Calculated properties

## O vacancy decorated with 2 F atoms in the interfacial region of orthorhombic Hf0.5Zr0.5O2(100) on amorphous Al2O3, 0.0 Å deep in a-Al2O3, measured from interface 1
HSE06 results
remark: one site in one model; a lower structure may be missing; includes a wider rearrangement of the stack; not checked against measurements
binding energy (positive if bound) relative to 2 separate atoms of interstitial F 6.0 Å into the orthorhombic Hf0.5Zr0.5O2 (Fermi level at the VBM of orthorhombic Hf0.5Zr0.5O2): 7.34 eV